We ran TASK on the O interstitial near the amorphous Al₂O₃/bixbyite In₂O₃(001) interface (distance to interface 2 = 0.4 Å, in a-Al₂O₃, local coordination 2 Al + 1 In at q = +2, 4 Al at q = -2) (remark: one site in one model; shallow levels aren't counted; the defect moves or rebonds away from this site; its depth differs with its charge) and found that its q_stable (E_F = E_VBM of bixbyite In₂O₃) is 1 e and its net charge of the most stable defect state when E_F coincides with E_C of bixbyite In₂O₃ is -2 e.